* a 5-atom Zn cluster on monolayer MoTe2, lowest heaped or upright form: r2SCAN+rVV10 closest Zn···Zn contact within the cluster 2.55 Å, nearest-neighbor distance to a surface Te atom 3.18 Å, cluster net charge from Bader analysis 0.16 e, cluster net spin magnetic moment from Hirshfeld analysis 0.0 μB, adhesion energy relative to the free cluster frozen in its supported geometry (positive = bound) 0.93 eV